DFT (PBEsol) predicts that SrCuNiAs₂ (#119) (+2.25% biaxial strain in the (110) plane) has a N(E) within ~0.2 eV of E_F of 0.422 states/eV per atom, a strain energy of 5.328 meV atom⁻¹ and an average of the two in-plane principal stresses (tension taken as positive) of 2.143 GPa.